Computed values

crystal & symmetry & case & theory & calculated smallest direct gap [eV] \\
\hline
tetragonal tantalum nitride & I4₁md, #109 & - & HSE06 & 1.432 \\
tetragonal calcium tungstate(100) & I4₁/amd, #141 & 7.4-Å-thick slab & TASK & 5.813 \\
tetragonal AlBaGaTe₄(100) & P4/nbm, #125 & 4.2-Å-thick slab & HSE12 & 2.925 \\
monoclinic Hg₂STe₃Zn₂(010) & Cm, #8 & 10.8-Å-thick slab & HSE12 & 1.927 \\
monoclinic GaInSe₃(010) & Cc, #9 & 11.9-Å-thick slab & HSE06 & 2.099 \\
orthorhombic AgLaSSrTe₂(010) & Cmcm, #63 & 14.4-Å-thick slab & BEEF-vdW & 0.888 \\
monoclinic Al₅As₃P₂ & C2, #5 & - & r2SCAN+D4 & 2.214 \\
tetragonal CdHgTe₂(110) & I-42d, #122 & 11.5-Å-thick slab & PBEsol & 0.805 \\